First-principles data

We ran DFT-r2SCAN on cubic perovskite BaMoO3 and found that its strain at the best match to SrTiO3(001) that keeps its symmetry is 3.6 %, its smallest cell that fits SrTiO3(001) within 2% is 153 Å², its strain at the best simple match to SrTiO3(001) that keeps its symmetry is 3.65 % and its strain at the best simple match to SrTiO3(001) is 3.6 %.